Computed values

When single H atom adsorbed on Ir(111) with 1.9 preadsorbed hexafluoroacetylacetonate ligands per nm² (1.61 nm² cell, hfac: hexafluoroacetylacetonate) is calculated with rev-vdW-DF2 (remark: this method missed its lab check on clean surfaces; the clean surface's cell may differ in width), the change in adsorption energy from the clean surface (positive if weaker) is 0.04 eV.
When O(ads) on Mo(110) with 2.3 C5H4Et(ads) per nm² already present (simulation cell of 1.75 nm² in the surface plane) is calculated with r2SCAN+rVV10//rev-vdW-DF2 (remark: the same calculation in rev-vdW-DF2 missed its lab check on clean surfaces; the clean surface's cell may differ in width), the change in adsorption energy from the clean surface (positive if weaker) is -0.09 eV.
When Ru(hfac)2(CO)2 adsorbed on Ru(0001) precovered with 15.7 Zn per nm² (1.59 nm² cell, hfac: hexafluoroacetylacetonate) is calculated with optB88-vdW//rev-vdW-DF2 (remark: the same calculation in rev-vdW-DF2 missed its lab check on clean surfaces; the clean surface was searched harder than the layer; it binds differently on the clean surface), the change in adsorption energy from the clean surface (positive if weaker) is 2.82 eV.